Simulation summary

| Compound | Space group | Case | Functional | Remark | Electron effective mass [m_e] |
|---|---|---|---|---|---|
| YGa3Al2N6 | C222 | - | DFT (r2SCAN) | - | 0.25 |
| Ba3Sb2P | P-62m | - | DFT (r2SCAN) | - | 0.19 |
| Tl2LiAgBr2Cl2 | Pmm2 | - | DFT (r2SCAN) | - | 0.55 |
| Mg2AsBiO6 | R3 | on the lattice of Mg2ScBiO6 | mBJ | - | 0.85 |
| CdGa4Sb4Se | R3m | - | DFT (r2SCAN) | - | 0.03 |
| HfSn2S2Se4 | Cm | - | r²SCAN+D3(BJ) | - | 0.82 |
| PbSnS2 | Amm2 | +2% biaxial strain in (001), no Poisson relaxation | HISS | doubtful: the k-points may have missed a band edge, or a crossing of bands | 0.22 |
| In2Al4As5Sb | P3m1 | at the lattice parameters of In2Al4P5Sb | SCAN+rVV10 | - | 0.33 |
| SbPbF7 | P-1 | at p = 1 GPa | r²SCAN+rVV10 | - | 1.08 |
| orthorhombic strontium stannate | Pnma | under +1.8% shear between [001] and [010] | DFT-LDA | - | 0.39 |
| S8O | Pca21 | at 4 GPa | r²SCAN+D3(BJ) | - | 1.34 |
| MgAg2GeTe4 | P1 | - | DFT (r2SCAN) | doubtful: the gap is so narrow that the bands may be inverted | 0.08 |